First-principles data

r2SCAN run on amorphous InGaZnO4 (cooled at 3 K/ps), Zn atom (bonded to 4 O; 3.57 Å from the defect) at an O vacancy (charge 0; the missing O was bonded to 1 Ga and 3 Zn; nearest metals Ga at 1.6 Å, Zn at 1.8 Å, Zn at 1.8 Å, Zn at 3.1 Å and Ga at 3.4 Å) (remark: such values missed their lab check; a learned potential made the glass; the sign means little, as η is near 1) finished: QCC C_Q for Zn-67 = 14.5 MHz, quadrupolar asymmetry parameter ηQ = 0.97
r2SCAN run on amorphous In-Ga-Zn oxide (In:Ga:Zn = 1:1:2), Zn atom (bonded to 4 O at 1.97 to 2.04 Å), defect-free, quenched sample 4 (remark: such values missed their lab check; a learned potential made the glass) finished: QCC C_Q for Zn-67 = 28.1 MHz, quadrupolar asymmetry parameter ηQ = 0.29